Calculated properties

Within transition-state theory on r2SCAN+rVV10, MoCl5 adsorbed on a full inhibitor layer of 1,2-ethanedithiol (bound by ethanedithiol → C2H5S2* + ½ H2; 3.4 per nm²) on bare W(110) (1.48 nm² cell, gas at 10 Pa) (remark: not checked against measurements; the adsorbed precursor is ionized, so this holds only at about one per cell; with estimated vibrations) is found to have a log10(equilibrium coverage) of the molecularly adsorbed species at 400 °C, as a fraction of sites and with reactions neglected of 0.0.
(benzene)(1,3-cyclohexadiene)ruthenium adsorbed on a full inhibitor layer of aniline (bound by aniline → C6H6N* + ½ H2; 5.4 per nm²) on Cu(111) (clean surface) (1.48 nm² supercell, gas pressure 10 Pa) was studied in transition-state theory on rev-vdW-DF2//r2SCAN+rVV10 (remark: not checked against measurements; with estimated vibrations), where its log10(equilibrium coverage) of the molecularly adsorbed species at 250 °C, as a fraction of sites and with reactions neglected equals -10.8.